{"formula": "amorphous SiO2/largely crystalline HfO2 with an oxide layer of 75% In and 25% Ti", "xc": "r2SCAN with HSE06's opening", "remark": "a learned potential made the glass", "theoretical band gap Eg of the slab [eV]": 4.127}
{"formula": "amorphous SiO2/largely crystalline HfO2 stack with an P–Pa oxide layer, 75% P and 25% Pa", "xc": "r2SCAN with HSE06's opening", "remark": "a learned potential made the glass", "theoretical band gap Eg of the slab [eV]": 4.011}
{"formula": "amorphous SiO2/largely crystalline HfO2 stack with an Dy–Ta oxide layer, 75% Dy and 25% Ta", "xc": "r2SCAN with HSE06's opening", "remark": "a learned potential made the glass; 4f levels left out", "theoretical band gap Eg of the slab [eV]": 4.969}
{"formula": "amorphous SiO2/largely crystalline HfO2 stack with an Ge–Zr oxide layer, 75% Ge and 25% Zr", "xc": "r2SCAN with HSE06's opening", "remark": "a learned potential made the glass", "theoretical band gap Eg of the slab [eV]": 4.859}